## Ca3AsN (Pnma), interstitial H, in the growth that favours it most
r2SCAN with HSE06 band edges results
formation energy E_f of the defect with charge +1 for a Fermi level at the top of the valence band: -0.16 eV
formation energy E_f of the defect with charge -1 for a Fermi level at the top of the valence band: 2.33 eV